First-principles data

amorphous SiO2 with 4.1 Si-CH3 per nm², O atom (in a molecule with no bond to the surface; bonded to P) of intact adsorbed BuPO3H2, coverage 0.69 per nm² | r²SCAN on r²SCAN+rVV10 geometries (remark: one small patch, and a learned potential made the glass) | Bader charge of O (ground state) -1.48 e | Bader charge of O (with the core hole, counting its charge) -0.82 e | adsorbate's gain of Bader electrons with the core hole (which overstates the charge transfer) 0.07